Calculated properties

r²SCAN run on Zr6C5 (C2/m) finished: L* = 72, CIELAB red-green coordinate a* = -1, CIELAB b* = 1, colour coordinate C* (CIELAB) = 1
r²SCAN run on Ru5Nb2TaB2 (P4/mbm) finished: L* = 80, CIELAB red-green coordinate a* = -1, CIELAB b* = 0.00, colour coordinate C* (CIELAB) = 1
r²SCAN run on Sn4Pd3IrBa2 (P-4m2) finished: L* = 80, CIELAB red-green coordinate a* = -5, CIELAB b* = 16, colour coordinate C* (CIELAB) = 16
r²SCAN run on ordered Sc2In0.5Al0.5N (P-6m2) finished: L* = 75, CIELAB red-green coordinate a* = -4, CIELAB b* = 4, colour coordinate C* (CIELAB) = 5
r²SCAN run on Ga4AuSr2Ge3 (P-4m2) finished: L* = 82, CIELAB red-green coordinate a* = 2, CIELAB b* = 4, colour coordinate C* (CIELAB) = 4
r²SCAN run on Ni3Ge (P6_3/mmc) finished: L* = 81, CIELAB red-green coordinate a* = -3, CIELAB b* = 7, colour coordinate C* (CIELAB) = 7
r²SCAN run on Al2Pd4ZrLa (P-6m2) finished: L* = 70, CIELAB red-green coordinate a* = 0.00, CIELAB b* = -3, colour coordinate C* (CIELAB) = 3
r²SCAN run on PdRhY2 (P4/mmm) finished: L* = 74, CIELAB red-green coordinate a* = 5, CIELAB b* = 13, colour coordinate C* (CIELAB) = 14